At the r2SCAN meta-GGA level, ScIrSn (P-62m) shows a reflectance (450 nm) of 48 %, a reflectance (550 nm) of 47 %, a reflectance (633 nm) of 45 % and a reflectance (650 nm) of 45 %.
At the r2SCAN+U+rVV10 level, Na2CaMnBr6 (R3) shows a nearest neighbours (Mn–Br) of 2.68 Å, a nearest neighbours (Ca–Br) of 2.85 Å and a nearest neighbours (Na–Br) of 2.85 Å.
According to r2SCAN meta-GGA, LiMgPdSn (F-43m) has a colour CIELAB (L*) of 52, a colour CIELAB (a*) of 3, a colour CIELAB (b*) of -35 and a colour CIELAB (C*) of 35.
At the r2SCAN+rVV10 level, Zn4(C2O4)(PO4)2·2H2O (P21/c) shows a gap slope with pressure of -42.5 meV/GPa, a computed gap slope with log volume of 2.67 eV, a computed least direct gap slope with log volume of 2.56 eV and a hydrostatic bulk modulus of 62.9 GPa.
According to r2SCAN+U, MnAl2TeO8 (Cmmm) has a mean spins with what they induce (Mn) of 3 μB.
According to r2SCAN meta-GGA, TaV5Ru6 (Cmmm) has a site moments (Ta) of 0.08 μB.
At the r2SCAN meta-GGA level, La2Zn2Ga (C2/m) shows an elastic constant (C46) of 3.5 GPa.
At the r2SCAN meta-GGA level, bilayer iridate Sr3Ir2O7 (I4/mmm) shows an interband ε2 (3 eV) of 3.0 and an interband ε2 (5 eV) of 2.2.